hybrid DFT (HSE06) gives BrIRbTl in No. 123 a computed direct band gap of 3.20 eV, a computed E$_g$ (with SOC) of 2.79 eV and a computed minimum vertical band gap in the presence of SOC of 2.79 eV.
DFT (r2SCAN) gives Pt3Zn4 in R-3m an average Bader charge of Pt of -0.81 e and an average Bader charge of Zn of 0.61 e.
DFT (r2SCAN) gives La$_2$MnS$_5$Sc in No. 36 a formation energy from the elements of -2.12 eV per atom.
DFT (r2SCAN) predicts that MnPtZn2 in I4/mmm has a NN Mn–Zn separation of 2.71 Å and a NN Pt–Zn separation of 2.71 Å.
DFT (r2SCAN) predicts that Mg2InGa6 in Immm has a shear elastic modulus of 25.0 GPa, an elastic modulus of 65.1 GPa, a Poisson's ratio (μ) of 0.30, a density ρ of 5.40 g/cc, a bulk modulus B of 53.6 GPa and a universal anisotropy of 0.98.
DFT (r2SCAN) predicts that AcOPRe in No. 129 has an EFG V$_{zz}$ (Ac) of -7.90 ×10²¹ V/m², an asymmetry parameter of the electric field gradient at Ac of 0.00, an EFG V$_{zz}$ (Re) of 24.0 ×10²¹ V/m², an asymmetry parameter of the electric field gradient at Re of 0.00, a modulus of the rhenium nuclear quadrupole coupling e²Qq/h of 1126 MHz and a position of the highest-frequency peak in the rhenium NQR spectrum of 338 MHz.
DFT (r2SCAN) gives PSn$_3$Y$_5$ in No. 193 a bulk modulus B of 68 GPa.
DFT (r2SCAN) gives B$_6$Co$_{21}$Cr$_2$ in No. 225 a density of states at the Fermi level of 0.93 per eV per atom.
DFT (r2SCAN) gives CuH$_4$KNa$_2$ in No. 82 an energy separation between the two highest valence bands of 0.58 eV.
DFT (r2SCAN) gives Y7Te in Cmcm a saturation magnetization of 0.019 T and a P(E$_F$) of -10 %.
r²SCAN+U gives Br$_{10}$Ce$_6$Ru in No. 2 a density ρ of 4.73 g/cc.
DFT (r2SCAN) predicts that BaBiO(AsO4) in C2/m has a volume of 15.9 Å³ per atom.
hybrid DFT (HSE06) predicts that O$_5$PPuRb in No. 15 has a computed VBM–CBM gap of 2.67 eV.
DFT (r2SCAN) predicts that InIrO$_6$Sr in No. 163 has a density of states at the Fermi level of 0.50 per eV per atom.
DFT (r2SCAN) gives YAgGa2Al2 in P-3m1 a NN Ga–Al separation of 2.56 Å, a NN Ag–Al separation of 2.82 Å and a NN Y–Ga separation of 3.00 Å.
r²SCAN+rVV10 gives In$_2$Se$_2$Te$_2$Zn in No. 1 an electron effective mass m$_n$* (density of states) of 0.14 mₑ, an effective density of states in the conduction band at room temperature of 1.3e+18 cm⁻³, an energy separation between the two lowest conduction bands of 0.84 eV, a hole mass of 0.42 mₑ, a m$_h$* (DOS) of 0.82 mₑ and a N$_V$ (300 K) of 1.8e+19 cm⁻³.